At the r²SCAN level, a Zn atom (bonded to 4 O and 1 H; to 4 O without the defect; 1.72 Å from the defect) at an O vacancy holding two H (charge +2; as one H on metal and a hydroxyl; the missing O was bonded to 3 Zn; nearest metals Zn at 1.8 Å, Zn at 2.2 Å, Zn at 2.5 Å, Zn at 3.2 Å and In at 3.7 Å) in amorphous InGaZnO4 cooled from the melt at 270 K/ps (remark: not checked against measurements; a learned potential made the glass; without the cell's charged background, about 0.2 eV higher per unit of positive charge; with the core hole its sign may differ) shows an initial-state Zn 1s core-level binding energy shift relative to the Zn average in the defect-free film of 0.48 eV and a Zn 1s binding energy shift without final-state effects, relative to the same atom in the absence of the defect of 0.53 eV.